{"formula": "LuInN2", "sg": "P3m1", "xc": "LDA", "Voigt–Reuss–Hill shear modulus [GPa]": 40.84, "Young's modulus E in the Hill approximation [GPa]": 111.1, "c11 [GPa]": 223.9, "c12 [GPa]": 129.5, "c13 [GPa]": 115.5}
{"formula": "TlPbI3", "sg": "Pm-3m", "case": "on the lattice of CsPbI3", "xc": "revPBE", "Voigt–Reuss–Hill shear modulus [GPa]": 4.67, "Young's modulus E in the Hill approximation [GPa]": 12.31, "c11 [GPa]": 26.20, "c12 [GPa]": 3.72, "c44 [GPa]": 2.35}